Calculated properties

* Na4SSe in P4/mmm, #123, (101)-oriented surface, t_film = 15.3 Å: PBE+D3(BJ) electron affinity 1.73 eV